[RPBE//r²SCAN+rVV10] H/Si(001)-(2×1), H-covered everywhere but the reaction site, reaction Br* + H* → HBr(g) (recombinative desorption) at the two atoms of one dimer (Si-Br and Si-H), in-plane supercell area 2.36 nm² (remark: r2SCAN+rVV10 missed its lab check on barriers; a lower path may exist): barrier height = 2.68 eV, reverse barrier from the adsorbed products = 0.16 eV, energetic span of the reaction path, desorption included (largest rise from any state to a later one) = 2.68 eV
[r²SCAN+rVV10] amorphous SiO2 with 4.1 OH/nm², reaction C4H12NOSi* + H* → C4H13NOSi at a full inhibitor layer of bis(dimethylamino)dimethylsilane (bound by SiMe2(NMe2)2 + H* → SiC4H12N* + C2H7N; 2.1 per nm²), in-plane cell area 1.45 nm² (remark: this method missed its lab check on layers' densities and losses; a lower path may exist; one patch of a glass that a learned potential made; the products lie above the transition state; the slab has a lower form): activation energy Ea = 1.70 eV